{"formula": "HfMgSb2O8(100) surface", "sg": "Immm", "xc": "r2SCAN", "ionization potential [eV]": 7.71}
{"formula": "HgCd3Se4", "sg": "Pmn21", "case": "(010) surface", "xc": "r2SCAN+rVV10", "ionization potential [eV]": 5.88}
{"formula": "HgMg2Te3(001) surface", "sg": "I-4m2", "xc": "r2SCAN+rVV10", "ionization potential [eV]": 5.73}
{"formula": "NaGeN(11-20) surface", "sg": "P63mc", "xc": "r2SCAN", "ionization potential [eV]": 3.12}
{"formula": "HgCu2SiTe2S2(100) surface", "sg": "C2", "xc": "r2SCAN", "ionization potential [eV]": 4.82}
{"formula": "TiMgAs2O8(100) surface", "sg": "Cmm2", "xc": "r2SCAN", "ionization potential [eV]": 7.53}
{"formula": "ruthenium disulphide(010) surface", "sg": "Pbca", "xc": "r2SCAN", "ionization potential [eV]": 5.11}
{"formula": "zinc germanium nitride(010) surface", "sg": "Pmc21", "xc": "r2SCAN", "ionization potential [eV]": 5.31}
{"formula": "zinc hydride(221) surface", "sg": "P42/mnm", "xc": "r2SCAN", "ionization potential [eV]": 5.70}
{"formula": "TiAlYBaO6(010) surface", "sg": "Pc", "xc": "r2SCAN", "ionization potential [eV]": 5.86}
{"formula": "SnZnO2(100) surface", "sg": "P21/c", "xc": "r2SCAN", "ionization potential [eV]": 5.62}
{"formula": "ordered Mg0.5Hg0.125Cd0.25Zn0.125Sb2(010) surface", "sg": "I222", "xc": "r2SCAN+rVV10", "ionization potential [eV]": 4.79}
{"formula": "SnO", "sg": "R-3", "case": "(02-21) surface", "xc": "r2SCAN", "ionization potential [eV]": 4.94, "measured": "SnO (P4/nmm): ionisation energy = 4.65 eV (film, p-type, measured in air, photoelectron spectroscopy in air)"}
{"formula": "ordered Mg0.5Zn0.5Se(010) surface", "sg": "Pmn21", "xc": "r2SCAN+rVV10", "ionization potential [eV]": 6.44}
{"formula": "Ir3GdO6(001) surface", "sg": "C2/m", "xc": "r2SCAN", "ionization potential [eV]": 1.90}
{"formula": "VCuNa2O4(110) surface", "sg": "Pmn21", "xc": "r2SCAN", "ionization potential [eV]": 3.52}